| Compound | Space group | Functional | Result |
|---|---|---|---|
| triclinic Mn3TlLi4Cl12 | P1 | r2SCAN+U+rVV10 | VBM offset between the two spin channels 0.01 eV; opposite-spin CBM relative to the overall CBM 2.75 eV |
| cubic TiAu3LiTe4 | P-43m | r2SCAN + SOC | depth of the split-off band below the valence-band maximum 0.21 eV; VB spin splitting 2 meV; magnitude of the conduction-band spin splitting 1 meV; linear spin-splitting coefficient of the conduction band 0.08 eV Å |